Calculated properties

InB5P3Sb3 (P3m1) was studied in MACE-MPA-0 (machine-learned potential), where its lowest optical phonon frequency at Γ (imaginary shown as negative) equals 24.18 cm-1.
PbSiP2 (I-42d, No. 122) was studied in DFT-r2SCAN, where its lowest optical phonon frequency at Γ (imaginary shown as negative) equals 48.54 cm-1.
Within MACE-MPA-0 (machine-learned potential), Zn2ScNO2 (Cmc21, No. 36) is found to have a lowest optical phonon frequency at Γ (imaginary shown as negative) of 107.7 cm-1.
AuCuGa2O4 (P-6m2, No. 187) (with the lattice vectors of AgCuGa2O4) was studied in DFT-PBEsol, where its lowest optical phonon frequency at Γ (imaginary shown as negative) equals 50.75 cm-1.
Within SevenNet-l3i5 (machine-learned potential), SrMn2Sb2 (P-3m1) (+2% biaxial strain in the (0001) plane, other dimensions held) (remark: not the ground state) is found to have a lowest optical phonon frequency at Γ (imaginary shown as negative) of 43.55 cm-1.
CuHg2ScTe4 (Cm) was studied in DFT-PBEsol, where its lowest optical phonon frequency at Γ (imaginary shown as negative) equals 13.61 cm-1.
Within DFT-PBEsol, La2PtGe3 (Imm2, No. 44) (with the lattice vectors of La2PtSi3) is found to have a lowest optical phonon frequency at Γ (imaginary shown as negative) of 14.75 cm-1.
Within DFT-PBEsol, KAgF6 (R-3m) is found to have a lowest optical phonon frequency at Γ (imaginary shown as negative) of -46.97 cm-1, a direction-averaged optical dielectric constant of 2.926 and a direction-averaged n(0) of 1.710.
NbN2F4 (P-1) was studied in HSE06+D3(BJ), where its lowest optical phonon frequency at Γ (imaginary shown as negative) equals 21.18 cm-1.
Ca2Rh3As (R-3m, No. 166) (+1% biaxial strain parallel to (0001)) was studied in DFT-r2SCAN, where its lowest optical phonon frequency at Γ (imaginary shown as negative) equals 89.41 cm-1.
ZrNbMo2Ge2 (P4mm, No. 99) was studied in DFT-PBEsol, where its lowest optical phonon frequency at Γ (imaginary shown as negative) equals 106.9 cm-1.
Within DFT-PBEsol, ordered YIn0.5Al0.5N2 (P3m1, No. 156) is found to have a lowest optical phonon frequency at Γ (imaginary shown as negative) of 66.17 cm-1.